Computed values

## gas-phase reaction B(iPr)3 → B(iPr)2 + iPr
a collision-limit estimate on r2SCAN-D4//PBE0-D3(BJ) results
remark: not checked against measurements
upper limit of log10 k∞ (k∞ in s⁻¹) at 200 °C: -18.4
upper limit of log10 k∞ (k∞ in s⁻¹) at 300 °C: -11.5
upper limit of log10 k∞ (k∞ in s⁻¹) at 400 °C: -6.7

## gas-phase reaction ZnCl(OAc) → ZnCl + OAc
a collision-limit estimate on ωB97M(2)//PBE0-D3(BJ) results
remark: not checked against measurements
upper limit of log10 k∞ (k∞ in s⁻¹) at 200 °C: -29.0
upper limit of log10 k∞ (k∞ in s⁻¹) at 300 °C: -20.7
upper limit of log10 k∞ (k∞ in s⁻¹) at 400 °C: -14.8

## gas-phase reaction AlH3(AsH3) → AlH3 + AsH3
a collision-limit estimate on ωB97M(2)//PBE0-D3(BJ) results
remark: not checked against measurements
upper limit of log10 k∞ (k∞ in s⁻¹) at 200 °C: 11.3
upper limit of log10 k∞ (k∞ in s⁻¹) at 300 °C: 12.1
upper limit of log10 k∞ (k∞ in s⁻¹) at 400 °C: 12.6

## the gas-phase reaction BBr3(SMe2) → BBr3 + Me2S
a collision-limit estimate on r2SCAN-D4//PBE0-D3(BJ) results
remark: not checked against measurements
upper limit of log10 k∞ (k∞ in s⁻¹) at 200 °C: 9.6
upper limit of log10 k∞ (k∞ in s⁻¹) at 300 °C: 11.1
upper limit of log10 k∞ (k∞ in s⁻¹) at 400 °C: 12.2

## gas-phase reaction SiMe3(acac) → SiMe3 + acac, acac: acetylacetonato
a collision-limit estimate on ωB97M(2)//PBE0-D3(BJ) results
remark: not checked against measurements
upper limit of log10 k∞ (k∞ in s⁻¹) at 200 °C: -25.6
upper limit of log10 k∞ (k∞ in s⁻¹) at 300 °C: -17.6
upper limit of log10 k∞ (k∞ in s⁻¹) at 400 °C: -12.0

## gas-phase reaction NbPhF4 → NbF4 + Ph
a collision-limit estimate on r2SCAN-D4//PBE0-D3(BJ) results
remark: not checked against measurements
upper limit of log10 k∞ (k∞ in s⁻¹) at 200 °C: -10.3
upper limit of log10 k∞ (k∞ in s⁻¹) at 300 °C: -5.0
upper limit of log10 k∞ (k∞ in s⁻¹) at 400 °C: -1.3

## gas-phase reaction Si(SiMe3)4 → Si(SiMe3)3 + SiMe3
a collision-limit estimate on ωB97M-V//PBE0-D3(BJ) results
remark: not checked against measurements
upper limit of log10 k∞ (k∞ in s⁻¹) at 200 °C: -15.3
upper limit of log10 k∞ (k∞ in s⁻¹) at 300 °C: -8.9
upper limit of log10 k∞ (k∞ in s⁻¹) at 400 °C: -4.4

## the gas-phase reaction [Be(OH)2]2 → 2 Be(OH)2
a collision-limit estimate on CCSD(T)//PBE0-D3(BJ) results
remark: not checked against measurements
upper limit of log10 k∞ (k∞ in s⁻¹) at 200 °C: -5.2
upper limit of log10 k∞ (k∞ in s⁻¹) at 300 °C: -0.9
upper limit of log10 k∞ (k∞ in s⁻¹) at 400 °C: 2.0

## gas-phase reaction AlEt3(NHMe2) → AlEt3 + HNMe2
a collision-limit estimate on r2SCAN-D4//PBE0-D3(BJ) results
remark: not checked against measurements
upper limit of log10 k∞ (k∞ in s⁻¹) at 200 °C: 6.3
upper limit of log10 k∞ (k∞ in s⁻¹) at 300 °C: 8.4
upper limit of log10 k∞ (k∞ in s⁻¹) at 400 °C: 9.9

## the gas-phase reaction Cu(mmp)2 → Cu(mmp) + mmp, mmp: 1-methoxy-2-methyl-2-propoxo
a collision-limit estimate on r2SCAN-D4//PBE0-D3(BJ) results
remark: not checked against measurements
upper limit of log10 k∞ (k∞ in s⁻¹) at 200 °C: -16.2
upper limit of log10 k∞ (k∞ in s⁻¹) at 300 °C: -9.6
upper limit of log10 k∞ (k∞ in s⁻¹) at 400 °C: -5.0

## gas-phase reaction SnCl3Br → SnCl2Br + Cl
a collision-limit estimate on PBE0-D3(BJ) results
remark: not checked against measurements
upper limit of log10 k∞ (k∞ in s⁻¹) at 200 °C: -19.7
upper limit of log10 k∞ (k∞ in s⁻¹) at 300 °C: -13.2
upper limit of log10 k∞ (k∞ in s⁻¹) at 400 °C: -8.7

## the gas-phase reaction [AgEt]2 → 2 AgEt
a collision-limit estimate on r2SCAN-D4//PBE0-D3(BJ) results
remark: not checked against measurements
upper limit of log10 k∞ (k∞ in s⁻¹) at 200 °C: 8.3
upper limit of log10 k∞ (k∞ in s⁻¹) at 300 °C: 9.9
upper limit of log10 k∞ (k∞ in s⁻¹) at 400 °C: 11.0

## gas-phase reaction [In(OH)]2 → 2 In(OH)
a collision-limit estimate on PBE0-D3(BJ) results
remark: not checked against measurements
upper limit of log10 k∞ (k∞ in s⁻¹) at 200 °C: 1.7
upper limit of log10 k∞ (k∞ in s⁻¹) at 300 °C: 4.5
upper limit of log10 k∞ (k∞ in s⁻¹) at 400 °C: 6.4

## gas-phase reaction ReBr(CO)5 → Re(CO)5 + Br
a collision-limit estimate on PBE0-D3(BJ) results
remark: not checked against measurements
upper limit of log10 k∞ (k∞ in s⁻¹) at 200 °C: -15.8
upper limit of log10 k∞ (k∞ in s⁻¹) at 300 °C: -10.1
upper limit of log10 k∞ (k∞ in s⁻¹) at 400 °C: -6.1

## the gas-phase reaction Ti(NMe2)3(OSiH3) → Ti(NMe2)2(OSiH3) + NMe2
a collision-limit estimate on r2SCAN-D4//PBE0-D3(BJ) results
remark: not checked against measurements
upper limit of log10 k∞ (k∞ in s⁻¹) at 200 °C: -15.1
upper limit of log10 k∞ (k∞ in s⁻¹) at 300 °C: -8.9
upper limit of log10 k∞ (k∞ in s⁻¹) at 400 °C: -4.6

## gas-phase reaction HfCl3(OSiH3) → HfCl3 + OSiH3
a collision-limit estimate on CCSD(T)//PBE0-D3(BJ) results
remark: not checked against measurements
upper limit of log10 k∞ (k∞ in s⁻¹) at 200 °C: -47.1
upper limit of log10 k∞ (k∞ in s⁻¹) at 300 °C: -35.6
upper limit of log10 k∞ (k∞ in s⁻¹) at 400 °C: -27.5